Calculated properties

## α-cristobalite SiO2(101) with 4.9 single silanols per nm², V atom (in C9H22O4V; bonded to 4 O, and to O of the surface) of the adsorbed product of the step O-H* + VO(OiPr)3 → O-V(OH)(OiPr)3*, coverage 0.61 per nm²
HSE06 ΔSCF on r²SCAN+rVV10 geometries results
remark: its lab check passed, but had no case like this; its calibration, in a metal, may not carry over; the product may have lower forms; less sure for a transition metal in a compound
BE(V 2p3/2) relative to E_vac of the surface prior to adsorption (single-line experimental calibration): 523.58 eV